Simulation summary

- Rh (space group Fm-3m), cleavage through a sheet of Ni on Rh sites in the (111) plane, 4.0 Ni per nm² or 1 per 4 primitive cells of the plane, neutral cell, cut between atomic planes 2.19 Å apart: r²SCAN (remark: r2SCAN probably overstates the clean faces' magnetism) rigid-body separation energy E_sep at a crack opening of 0.25 Å 0.429 J m-2, rigid-body separation energy E_sep at a crack opening of 0.45 Å 1.063 J m-2, rigid-body separation energy E_sep at a crack opening of 0.65 Å 1.719 J m-2, rigid-body separation energy E_sep at a crack opening of 0.9 Å 2.440 J m-2, rigid-body separation energy E_sep at a crack opening of 1.4 Å 3.446 J m-2, rigid-body separation energy E_sep at a crack opening of 2.2 Å 4.165 J m-2